First-principles data

Formula & Symmetry & Method & ΔE$_f$ [eV atom⁻¹] \\
\hline
tetragonal SrAuZnGa$_2$ & I$\bar{4}$m2, tetragonal & vdW-DF-cx & -0.52 \\